DFT results

H-Si(111) surface with each top Si atom singly terminated, etch step (*Si)3Si• + CH2F2(g) → (*Si)3SiF + CH2F(g) (the dangling bond taking F from CH2F2), A_cell = 1.15 nm² by r2SCAN+rVV10 -> Δμz per cell (TS − initial surface, z pointing out of the surface) 0.34 e Å, net charge on the reacting Si atom at the transition state from Hirshfeld population analysis 0.07 e, net charge on the reacting C atom at the transition state from Hirshfeld population analysis 0.12 e, net charge on the reacting F atom at the transition state from Hirshfeld population analysis -0.14 e, Δμ per cell along the outward normal (final minus initial surface, any gaseous product removed) -0.13 e Å
hydroxylated α-cristobalite SiO2(101) (4.9 OH/nm², single silanols), etch step (*O)3SiF + HCl(g) + H2O(g) → (*O)2SiClF + *OH + H2O(g) (HCl breaking the Si-O back bond, with H2O as the proton's relay), A_cell = 1.63 nm² by r2SCAN+rVV10 -> Δμ per cell along the outward normal (final minus initial surface, any gaseous product removed) 0.20 e Å